HSE06 on r²SCAN geometries run on amorphous InGaZnO4 (cooled at 270 K/ps), O atom (bonded to 2 In, 1 Ga and 1 Zn at 1.97 to 2.36 Å), defect-free, quenched sample 7 (remark: such values missed their lab check; a learned potential made the glass) finished: C_Q(¹⁷O) = -1.83 MHz